gaseous SiBr3CH3 by PBE0-D3(BJ) => molecular dipole moment 1.82 D, HOMO energy -8.36 eV, calculated HOMO–LUMO energy gap 7.39 eV, ZPE 107.8 kJ/mol, standard molar entropy at 298 K 383 J/(mol K)